Formula, Space group, Case, Functional, Remark, Result
HgMn3S3Se, #6, -, GGA-PBEsol, -, density 4.885 g/cm³; mean distance to the nearest neighbour 2.433 Å; lattice constant a 6.550 Å; lattice constant b 4.033 Å; lattice constant c 6.957 Å; β of the conventional cell 90.12 °
ordered PbZr0.5Ti0.5O3, #87, +3% biaxial strain in the (001) plane, GGA-PBEsol, -, computed band gap 2.04 eV
ordered CuMnP0.25As0.75, #38, "+2% biaxial strain in the (001) plane, other dimensions held", GGA-PBEsol, not the ground state, net moment 1.02 μB/atom
ordered Sn0.5Si0.5O2, #3, -, GGA-PBEsol, -, mean distance from the Sn site to its 4 nearest neighbours 1.961 Å
NbVO4, #4, spins alternating (001) planes, GGA-PBE, -, density of states within about 0.4 eV of the Fermi level 0.504 states/eV per atom; largest spin moment on one atom 1.528 μB; energy relative to the ferromagnetic start 116.4 meV per V atom
CuZn2ScSe4, I-42m, -, r²SCAN, doubtful, mean electron mass 0.67 m_e
beta-H2NiO2, -, at 0.5 GPa, B3LYP, -, net moment 0.40 μB/atom
Hf2S3Se, P3m1, -, LDA, -, computed band gap 0.00 eV
Ir2Ni2GeSi, P3m1, -, GGA-PBE, -, volume 13.2 Å³/atom
ordered Ga0.6Al0.4As0.4Sb0.6, #44, -, PBE+D3, -, volume 27.1 Å³/atom
Zn3Bi2S2Cl8, C2/m, -1% biaxial strain in the (001) plane, PBE+D3(BJ), -, lattice constant a 12.27 Å; lattice constant b 7.142 Å; lattice constant c 9.011 Å; density 4.553 g/cm³; mean distance to the nearest neighbour 2.545 Å; shortest distance from Bi to its first shell of neighbours 2.666 Å
In3AlO6, R3, -, optB86b-vdW, doubtful: it includes the strain energy of another functional's geometry, energy of formation -2.10 eV/atom